Simulation summary

Rh impurity at the Σ9 (114)[1-10] symmetric tilt grain boundary in body-centered cubic Mo, substituting for Mo 1.3 Å from the boundary plane, one solute atom per 0.84 nm²; DFT-r2SCAN (remark: this method missed its lab check); segregation energy from a substitutional site in bulk Mo (negative if bound): -0.91 eV